Simulation summary

According to r2SCAN, Ba3Au4Zn2Al2 (P-3m1) has a width of hyperbolic range of 0.00 eV and a mean interband ε2 from 800 to 2500 nm of 31.

According to r2SCAN, orthorhombic La5PtIn2 (Pbam, no. 55) has a width of hyperbolic range of 0.00 eV and a mean interband ε2 from 800 to 2500 nm of 40.